DFT results

orthorhombic Sr3Al2Si2 (Immm) by HSE => mean density of states in a window of roughly ±0.4 eV centred on E_F 0.244 states/eV per atom
ZrTi2MoZn2 (Cmmm) by optB88-vdW => mean density of states in a window of roughly ±0.4 eV centred on E_F 0.859 states/eV per atom
monoclinic Au3Ag2Zn2 (C2/m), Mg_Zn, 1 in every 8 substituted by r²SCAN => mean density of states in a window of roughly ±0.4 eV centred on E_F 0.244 states/eV per atom
InGa3N3As (Cm), Si substituting for N (next to 3 Ga and 1 In), 1 in 12 by LDA => mean density of states in a window of roughly ±0.4 eV centred on E_F 0.088 states/eV per atom
monoclinic Sr3Zn2Sn4 (C2/m), Ge_Sn (3-fold site), 1 in every 12 substituted by GGA-PBEsol => mean density of states in a window of roughly ±0.4 eV centred on E_F 0.282 states/eV per atom
rhombohedral In6O (R-3m) by r²SCAN (remark: doubtful) => mean density of states in a window of roughly ±0.4 eV centred on E_F 0.255 states/eV per atom
tetragonal BaMg2Si2 (I4/mmm), Al_Mg, 1 in every 10 substituted by r2SCAN+SOC => mean density of states in a window of roughly ±0.4 eV centred on E_F 0.294 states/eV per atom
tetragonal La2Zn3GaGe4 (P-4m2), neutral Zn_La, 30-site supercell by WC => mean density of states in a window of roughly ±0.4 eV centred on E_F 0.307 states/eV per atom
L21 Co2FeSi, Na substituting for Co, 1 in 16 by OFR2 => mean density of states in a window of roughly ±0.4 eV centred on E_F 0.784 states/eV per atom, spin polarization P close to the Fermi level -59.01 %, total magnetization of the cell 43.73 μB, largest local magnetic moment (spin contribution) 2.921 μB
Sc5Hf3N8 (R-3m), O substituting for N (next to 3 Hf and 3 Sc), 1 in 16 by r2SCAN-L => mean density of states in a window of roughly ±0.4 eV centred on E_F 0.229 states/eV per atom
tetragonal NbRh2Al3 (P4/mmm), Zn_Al (8-fold site), 1 in every 12 substituted by r2SCAN+SOC => mean density of states in a window of roughly ±0.4 eV centred on E_F 0.320 states/eV per atom
orthorhombic Ag2SnGeTe4 (Fmm2), neutral Va_Sn, 32-site supercell by optB88-vdW => mean density of states in a window of roughly ±0.4 eV centred on E_F 0.419 states/eV per atom
Zr2TaC2N (P3m1) by r²SCAN => mean density of states in a window of roughly ±0.4 eV centred on E_F 0.267 states/eV per atom
tetragonal TiNi2Ga (P4/mmm), neutral Ni_Ti, 32-site supercell by vdW-DF2 => mean density of states in a window of roughly ±0.4 eV centred on E_F 0.766 states/eV per atom
Ir7Pt (Fm-3m) by GGA-PBEsol => mean density of states in a window of roughly ±0.4 eV centred on E_F 1.071 states/eV per atom
trigonal Pt5S3Se5Te2 (P3m1) by HSE12s => mean density of states in a window of roughly ±0.4 eV centred on E_F 0.142 states/eV per atom